rutile titanium dioxide, Pt substituting for Ti (Pt_{Ti}), charge +2, spin 1, about C1 symmetry, nucleus: O with 3 Ti at 1.96 to 1.97 Å, 2.76 Å from the atom with the most spin, mean of 3 alike
functional: HSE
isotropic ¹⁷O hyperfine coupling a: -2.39 MHz
axial ¹⁷O hyperfine coupling b (A∥ = a + 2b): -1.76 MHz
quadrupole coupling eQVzz/h of ¹⁷O: 1.82 MHz
field-gradient asymmetry η: 0.82
net spin on the atom (in its Voronoi cell): 0.023 electrons
net s spin on the atom (in its PAW sphere): 0.001 electrons

alpha-arsenic selenide, Ba substituting for As (Ba_{As}), 4e site, 3-fold Se coordination, ⟨d⟩ = 2.42 Å
functional: G₀W₀@r²SCAN + r²SCAN+rVV10 relaxation energies
remark: not converged with the cell's size; not checked against measurements
transition level above valence band (+1/-1): 0.96 eV

the reaction CHCHO* + O* → CHCO* + OH* on Ir(100)
functional: rev-vdW-DF2
remark: this method missed its lab check; a much lower path may exist
activation barrier from the separately adsorbed reactants: 1.46 eV

vapor-phase ligand-exchange reaction of Hf(N(CH3)2)4 with SiH2Cl2 to Hf(N(CH3)2)3Cl + SiH2ClN(CH3)2
functional: ωB97M-V//ωB97X-D3(BJ)
Eckart tunneling factor at the highest transition state (100 °C): 1
Eckart tunneling factor at the highest transition state (200 °C): 1
Eckart tunneling factor at the highest transition state (300 °C): 1
Eckart tunneling factor at the highest transition state (400 °C): 1

IGZO (InGaZnO4), oxygen recoil atom, layered, Ga/Zn-ordered structure, axes b < a < c, bonded to 3 In and 1 Zn, 182-atom cell at 0 K, kicked along [-0.74 1 -0.52], 51° from pointing at a bonded neighbour, on a line that passes 0.7 Å from the Ga atom 3.8 Å ahead, one trajectory after a recoil of 17.2 eV
functional: PBEsol on r²SCAN geometries
remark: not checked against measurements; may be off, as a trajectory didn't conserve energy well; may depend on the k-points and the cell's size
potential energy over the perfect crystal's (at the trajectory's highest frame): 10.78 eV

transformation of HF plus SiH2(OH)(GeH3) into SiHF(OH)(GeH3) plus H2 under aqueous conditions, 1 M undissociated species in pure water, implicit solvent only
functional: ωB97M-V/SMD//B3LYP-D4
remark: checked against only a few measurements; the continuum hydrates HF too weakly
Gibbs energy of reaction at 25 °C: -114.1 kJ/mol
electronic energy of reaction: -111.5 kJ/mol

amorphous-phase In2O3, O atom (neighbours In at 2.11 Å (which has 5 O), In at 2.19 Å (6 O), In at 2.31 Å (6 O), In at 2.34 Å (6 O), In at 2.62 Å (6 O); 2.44 Å from the defect) at an O vacancy (charge +2; the missing O was bonded to 3 In; nearest metals In at 2.2 Å, In at 2.3 Å, In at 2.4 Å, In at 3.1 Å and In at 3.2 Å)
functional: LAK with a full core hole on r²SCAN geometries
remark: such values missed their lab check; a learned potential made the glass
shift of the onset of the O K-edge absorption (relative to the same atom without the defect): -0.04 eV
shift of the centroid of the O K-edge absorption (relative to the same atom without the defect): -0.28 eV

pristine Pt(111), ordered monolayer of the alkyne C20H38 (R-C≡CH → RCC* + ½ H2, R = octadecyl), coverage 5 molecules nm⁻², 1 per surface cell
functional: rev-vdW-DF2
remark: this kind of calculation missed its lab check; such tilts were far too large
tilt of the tails from the surface normal: 35 degrees

vitreous Y2Si2O7, reaction Y-O + NH3 → Y-NH2 + H-O of one molecule with one Y-O bond, one selected 2.26 Å bond with a low TS and a low product, the attacked Y bonded to 8 O, the leaving O bonded to 1 Si and 2 Y at 98° and 141° to the bond
functional: PBE0-D3(BJ) on r²SCAN+rVV10 geometries
remark: a learned potential made the glass; the attacked bond doesn't fully break
calculated gap of the cell at Γ (at the transition state): 6.18 eV
calculated gap of the cell at Γ (in the product): 5.89 eV

the aqueous oxidation of the Si-H bond of SiH(GeH3)(OH)-H (a cluster model of SiGe) by HO2⁻, 3 further explicit waters, etchant at 1 mol/L, multistep oxidation
functional: ωB97M-V/SMD//B3LYP-D4
remark: this method missed its lab check; probably too high, as this functional overestimates saddles with a long O-O bond
Gibbs energy barrier at 25 °C (largest rise from the reactants or any minimum reached first): 63.4 kJ/mol
log10 of the Eyring rate per bond in s⁻¹ (25 °C, 1 mol/L of etchant): 1.7
log10 of the second-order Eyring rate constant per bond in L mol⁻¹ s⁻¹ (25 °C, dilute limit): 3.6

Co (P63/mmc), in shear on (0001) along [2-1-10], other stresses relaxed
functional: GGA-PBEsol
shear modulus (at small strain): 113 GPa

individual Cr adatom on the Ru(0001) slab with all fcc sites occupied by H atoms
functional: r²SCAN+rVV10
remark: this method missed its lab check on barriers
hopping diffusion barrier in the easiest direction: 0.290 eV

Be-doped GaP (F-43m, 6.25% of Ga sites substituted, 1.5×10²¹ cm⁻³), periodic neutral impurities, r2SCAN lattice of the undoped host, spin-orbit coupling neglected
functional: LAK on r²SCAN geometries
remark: the same calculation in HSE06 missed its lab check
optical effective mass (undoped host with as many holes in rigid bands): 0.510 m_e
unscreened plasma energy (undoped host with as many holes in rigid bands): 2.04 eV

TS2 for Si–N bond cleavage of Si(NH2)F2–N(SiH3)2 by HF/H3PO4 in water, a cluster model of Si₃N₄, 3 further explicit waters, etchant at 1 mol/L, its parts already together, associative path; at this point: Si-O forms
functional: ωB97M-V/SMD//B3LYP-D4
Si-N Wiberg bond order (bond to the leaving group): 0.72
intrinsic atomic orbital charge on the central Si: 1.93 e
intrinsic atomic orbital charge on the leaving N: -1.34 e
Si-O Wiberg bond order (forming bond): 0.06

Cl substituting for Si at the coincidence interface of tetragonal MoSi2(110) with N-terminated WC-type TaN(0001), one solute atom per 0.71 nm², matched at 4:9 surface cells, rotated by 0.1°, TaN strained by 2.8% and 2.5%
functional: r²SCAN
remark: not checked against measurements; an idealized interface, with no sites tried inside the TaN; the fracture surfaces are metastable; the host has moments that may be an artifact
free-surface segregation energy from a substitutional site in bulk MoSi2 (negative if bound) (solute on the TaN fracture surface): -5.76 eV

surface reaction CH2CH_ads → C2H2_ads + H_ads on RuAl(110), Al/Ru termination
functional: RPBE//rev-vdW-DF2
remark: the saddle is mainly another motion than the bond's breaking
activation barrier from the adsorbed reactant: 0.51 eV

gas-phase insertion TaH3Cp2 + SiHCl → TaH2(SiH2Cl)Cp2
functional: ωB97M-V//ωB97X-D3(BJ)
remark: this method missed its lab check on transition metals' reaction enthalpies
reaction enthalpy at 298 K: -253.1 kJ/mol
Gibbs energy of reaction at 100 °C and 1 bar: -184.1 kJ/mol
Gibbs energy of reaction at 200 °C and 1 bar: -165.3 kJ/mol
Gibbs energy of reaction at 300 °C and 1 bar: -146.6 kJ/mol
Gibbs energy of reaction at 400 °C and 1 bar: -128.1 kJ/mol

wurtzite gallium nitride, In–B defect pair (In_{Ga}–B_{Ga}), charge 0, C1 symmetry, local vibrational mode: the 2nd highest of 7 found about its light atoms
functional: RPBE at r²SCAN's lattice
remark: the defect has a further local mode, which wasn't calculated; may lie within the host's longitudinal optical band
harmonic wavenumber: 759 cm-1

theta-Al2O3 (C2/m), N on O's site next to a vacancy of O, in the lowest form on its migration path
functional: HSE
remark: a rival form or path lies close; not checked against measurements
lowest principal value of the elastic dipole (positive if it expands the crystal) (charge -1, Fermi level at the valence band top): -2.1 eV
middle principal value of the elastic dipole (positive if it expands the crystal) (charge -1, Fermi level at the valence band top): 2.0 eV
highest principal value of the elastic dipole (positive if it expands the crystal) (charge -1, Fermi level at the valence band top): 5.3 eV

H transfer from adsorbed SiHI2 to the Mo/Si-terminated tetragonal MoSi2(110) surface to give SiI2* and H*
functional: harmonic transition-state theory on r²SCAN+rVV10//rev-vdW-DF2
remark: the same calculation in rev-vdW-DF2 missed its lab check on barriers
log10 of the forward rate constant in s⁻¹ (200 °C): 4.3
log10 of the forward rate constant in s⁻¹ (300 °C): 5.9
log10 of the forward rate constant in s⁻¹ (400 °C): 7.0
log10 of the backward rate constant in s⁻¹ (300 °C, per site at unit coverages): 8.0

neutral Si–O bond hydrolysis in SiF3–OSi(OH)3 (SiO2 cluster model) in water, 1 extra explicit H2O, pure water with no added etchant, stepwise via adduct
functional: DLPNO-CCSD(T)/CBS//B3LYP-D4 plus ωB97M-V/SMD solvation
remark: this method missed its lab check; the vibrations don't confirm a saddle
Gibbs energy of the third transition state relative to the separated reactants (H transfer, 25 °C): 62.9 kJ/mol

GaAl3P4 (P-43m), As on Ga's site, an ordered alloy
functional: DD-RSH-CAM
distance from the As atom to its nearest neighbour, P (charge +2): 2.34 Å
displacement of the As atom from the lattice site (charge +2): 0.01 Å
distance from the As atom to its nearest neighbour, P (charge 0): 2.48 Å
displacement of the As atom from the lattice site (charge 0): 0.01 Å

Si_2O≡Si• center near the interface in model 2 of HfO2/SiO2 on Si(001), 0.5 Å into the Si from interface 1, the upper (001) face of Si against SiO2, total charge 0, reaction: Si• + HF → Si-F + H
functional: RPBE
remark: one path at one site in one model; the released atom ends up bonded, not free; not checked against measurements
reverse barrier: 2.66 eV

reaction HfBr4* + Si* → HfBr3* + SiBr* on Si-terminated HfSi(210) (axes b < c < a)
functional: r²SCAN+rVV10//rev-vdW-DF2
remark: the same calculation in rev-vdW-DF2 missed its lab check
activation barrier from the separately adsorbed reactants: 1.42 eV